{"compound": "polar orthorhombic (Pca21) Hf0.5Zr0.5O2 with Sc on 6.25% of the cation sites and compensating vacancies on 1.56% of the O sites", "system": "(111) film at -2% biaxial strain, one quasi-random Hf15Zr15Sc2O63 cell, uniform polarization reversal through the tetragonal structure", "method": "r²SCAN+rVV10", "remark": "this method missed its lab check; real films switch at far lower fields", "theoretical intrinsic coercivity from the steepest slope of the polarization-reversal path, forward [MV/cm]": 10.1, "intrinsic Ec from the steepest slope of the path (backward) [MV/cm]": 9.3}
{"compound": "polar orthorhombic (Pca21) Hf0.5Zr0.5O2 with La on 6.25% of the cation sites and compensating vacancies on 1.56% of the O sites", "system": "(111) film at +2% biaxial strain, one quasi-random Hf15Zr15La2O63 cell, uniform polarization reversal through the tetragonal structure", "method": "r2SCAN meta-GGA", "remark": "the same calculation in r2SCAN+rVV10 missed its lab check; the tetragonal structure is distorted; real films switch at far lower fields", "theoretical intrinsic coercivity from the steepest slope of the polarization-reversal path, forward [MV/cm]": 20.5, "intrinsic Ec from the steepest slope of the path (backward) [MV/cm]": 4.8}
{"compound": "GaN (wurtzite), Zn content 8.33% and Si content 8.33% of cation sites", "system": "zero stress, single Ga₄₀Zn₄Si₄N₄₈ SQS, homogeneous polarization switching via the nonpolar h-BN-like phase", "method": "DFT-LDA", "remark": "the same calculation in r2SCAN+rVV10 missed its lab check; real films switch at far lower fields", "theoretical intrinsic coercivity from the steepest slope of the polarization-reversal path, forward [MV/cm]": 41.0, "intrinsic Ec from the steepest slope of the path (backward) [MV/cm]": 42.1}
{"compound": "GaN (wurtzite), Zn content 8.33% and Ti content 8.33% of cation sites", "system": "zero stress, single Ga₄₀Zn₄Ti₄N₄₈ SQS, homogeneous polarization switching via the nonpolar h-BN-like phase", "method": "DFT-LDA", "remark": "the same calculation in r2SCAN+rVV10 missed its lab check; real films switch at far lower fields", "theoretical intrinsic coercivity from the steepest slope of the polarization-reversal path, forward [MV/cm]": 32.6, "intrinsic Ec from the steepest slope of the path (backward) [MV/cm]": 31.2}
{"compound": "polar orthorhombic (Pca21) ZrO2 with Ce on 6.25% of the cation sites", "system": "(111) film at -3% biaxial strain, one quasi-random Zr30Ce2O64 cell, uniform polarization reversal through the tetragonal structure", "method": "r²SCAN+rVV10", "remark": "this method missed its lab check; real films switch at far lower fields", "theoretical intrinsic coercivity from the steepest slope of the polarization-reversal path, forward [MV/cm]": 11.4, "intrinsic Ec from the steepest slope of the path (backward) [MV/cm]": 8.4}
{"compound": "AlN (wurtzite), Ca content 4.17% and Zr content 4.17% of cation sites", "system": "zero stress, single Al₄₄Ca₂Zr₂N₄₈ SQS, homogeneous polarization switching via the nonpolar h-BN-like phase", "method": "r2SCAN meta-GGA", "remark": "the same calculation in r2SCAN+rVV10 missed its lab check; real films switch at far lower fields", "theoretical intrinsic coercivity from the steepest slope of the polarization-reversal path, forward [MV/cm]": 28.2, "intrinsic Ec from the steepest slope of the path (backward) [MV/cm]": 27.6}
{"compound": "cation–anion codoped Pca2₁ HfO₂ (La on 12.5% of cation sites, F on 6.25% of anion sites)", "system": "stress-free, single Hf₂₈La₄O₆₀F₄ special quasirandom structure, collective polarization reversal through the Pbcm intermediate with oxygen crossing the cation planes", "method": "r2SCAN meta-GGA", "remark": "the same calculation in r2SCAN+rVV10 missed its lab check; real films switch at far lower fields", "theoretical intrinsic coercivity from the steepest slope of the polarization-reversal path, forward [MV/cm]": 17.7, "intrinsic Ec from the steepest slope of the path (backward) [MV/cm]": 16.0}
{"compound": "wz-Al₀.₇₅Sc₀.₂₅N with a cation-site Y concentration of 8.33%", "system": "uniform switching path through layered-hexagonal, (0001) film, ε_biax = +1%, one quasirandom Al₃₂Sc₁₂Y₄N₄₈ cell", "method": "r2SCAN meta-GGA", "remark": "the same calculation in r2SCAN+rVV10 missed its lab check; real films switch at far lower fields", "theoretical intrinsic coercivity from the steepest slope of the polarization-reversal path, forward [MV/cm]": 22.4, "intrinsic Ec from the steepest slope of the path (backward) [MV/cm]": 20.7}
{"compound": "polar o-HfO₂ co-doped on the cation sublattice with Y (6.25%) and Ta (6.25%)", "system": "fully relaxed at zero stress, one Hf₂₈Y₂Ta₂O₆₄ special quasirandom structure, uniform switching path that exchanges the polar and spacer layers", "method": "r2SCAN meta-GGA", "remark": "the same calculation in r2SCAN+rVV10 missed its lab check; another path to the same state is lower; real films switch at far lower fields", "theoretical intrinsic coercivity from the steepest slope of the polarization-reversal path, forward [MV/cm]": 15.7, "intrinsic Ec from the steepest slope of the path (backward) [MV/cm]": 17.0}
{"compound": "wurtzite AlN with Sc on 8.33% of the cation sites", "system": "stress-free, one quasi-random Al44Sc4N48 cell, uniform polarization reversal through the layered hexagonal structure", "method": "DFT-LDA", "remark": "the same calculation in r2SCAN+rVV10 missed its lab check; real films switch at far lower fields", "theoretical intrinsic coercivity from the steepest slope of the polarization-reversal path, forward [MV/cm]": 22.3, "intrinsic Ec from the steepest slope of the path (backward) [MV/cm]": 22.3}
{"compound": "wurtzite ZnO with In on 4.17% of the cation sites and compensating vacancies on 2.08% of the cation sites", "system": "stress-free, one quasi-random Zn45In2O48 cell, uniform polarization reversal through the layered hexagonal structure", "method": "r²SCAN+rVV10", "remark": "this method missed its lab check; real films switch at far lower fields", "theoretical intrinsic coercivity from the steepest slope of the polarization-reversal path, forward [MV/cm]": 14.1, "intrinsic Ec from the steepest slope of the path (backward) [MV/cm]": 14.5}
{"compound": "polar orthorhombic (Pca21) Hf0.5Zr0.5O2 with Ca on 3.12% of the cation sites and compensating vacancies on 1.56% of the O sites", "system": "(001) film at -1% biaxial strain, one quasi-random Zr16Hf15CaO63 cell, uniform polarization reversal with oxygen crossing the cation planes, through Pbcm", "method": "r²SCAN+rVV10", "remark": "this method missed its lab check; real films switch at far lower fields", "theoretical intrinsic coercivity from the steepest slope of the polarization-reversal path, forward [MV/cm]": 17.7, "intrinsic Ec from the steepest slope of the path (backward) [MV/cm]": 19.4}